Calculated properties

Calculations on H_i defect in amorphous In-Ga oxide, cation ratio In:Ga = 1:1 (simulation cell of 180 atoms, sample ID 4) with DD-PBE0 + transition-state theory with r²SCAN prefactors (remark: a learned potential made the glass; the activation energy is too high, to judge by measurements) yield a log₁₀ Dq (cm² s⁻¹), q = +1, at 100 °C of -18.3, a log₁₀ Dq (cm² s⁻¹), q = +1, at 200 °C of -14.6 and a log₁₀ Dq (cm² s⁻¹), q = +1, at 300 °C of -12.3.
With rev-vdW-DF2, we obtain for Rh(cyclo[CCHCHCHCH])(CO)2 adsorbed on Rh(100) (remark: an adsorbate's ring lies on the surface, and has nearly left its metal) a d_min(Rh_ads-Rh_surf) of 2.56 angstrom, a shortest C–Rh bond length between adsorbate and surface of 1.98 angstrom, a longest Rh-C bond length in the adsorbate of 2.09 angstrom, a length of the longest C-C bond within the adsorbed species of 1.49 angstrom and a C–O bond distance in the adsorbate of 1.18 angstrom.
With r²SCAN, we obtain for V_O defect in the interface region of a-La₂O₃ on a-SiO₂ (a-SiO₂ side, 4.6 Å from interface 2, site with 2 Si nearest neighbors, Fermi level at the valence band maximum of a-La₂O₃, O₂ molecule reference) (remark: one site in one model; not checked against measurements) a defect formation energy in charge state 0 of 5.30 eV and a defect formation energy in charge state -1 of 9.14 eV.
Calculations on polar Pca2₁ Hf₀.₇₅Zr₀.₂₅O₂ containing Sr on 6.25% of cation sites together with compensating O-site vacancies on 3.12% of O sites (σ = 0, Hf₂₃Zr₇Sr₂O₆₂ SQS (one configuration), homogeneous P reversal through Pbcm, O anions traversing the metal planes) with DFT-LDA (remark: the same calculation in r2SCAN+rVV10 missed its lab check; real films switch at far lower fields) yield an intrinsic Ec from the steepest slope of the path (forward) of 18.4 MV/cm and an intrinsic coercive field for backward switching, from the steepest slope of the energy path of 18.5 MV/cm.
With HISS, we obtain for an O vacancy near the interface of amorphous Al2O3 on amorphous SiO2 (0.5 Å into the amorphous SiO2 from interface 1) (remark: one site in one model; a metastable level in HSE06; a lower state of another sort isn't counted; the same calculation in HSE06 missed its lab check) a trap energy ET − EV for the +2/+1 transition, with respect to the a-Al₂O₃ valence band of 3.39 eV.
Calculations on the reaction SiH2Cl2(g) + H* → SiH2Cl* + HCl(g) (exchange with a surface group; the molecule's Cl atom bonds to the surface group's H atom, and the rest of the molecule stays on the surface) at a surface In atom on InN(0001) with adsorbed H (H coverage of 3/4 monolayer, surface supercell of 1.30 nm²) with r²SCAN+rVV10 (remark: not checked against measurements; other bonds change too) yield an E_rxn (separated products vs. separated reactants) of 0.53 eV, an E(adsorbed products) − E(separated reactants), before desorption of -0.28 eV and an energy of desorption of the gaseous product of 0.82 eV.
Calculations on vacancy-assisted Re migration in hexagonal MoP (molybdenum monophosphide) (#187) (on the Mo sublattice, in a pair with one Mo vacancy) with RPBE on r²SCAN geometries (remark: the same calculation in r2SCAN missed its lab check) yield a Q at fixed vacancy concentration of 3.71 eV.
Calculations on thermal ALD of MoSi2 on Mo/Si-terminated tetragonal MoSi2(110) from MoO2Cl2, then SiH4, then H2 (doses: 10 Pa for 2 s then 100 Pa for 10 s then 100 Pa for 10 s, with 5 s purges) with a mean-field microkinetic model on rev-vdW-DF2 (worse than guessing on published processes) (remark: this model missed its lab check; self-limited growth, with solid SiO2 favoured) yield a net areal density of Mo atoms added per cycle at 300 °C of 2.1 atoms/nm² and a net areal density of Si atoms added per cycle at 300 °C of 4.3 atoms/nm².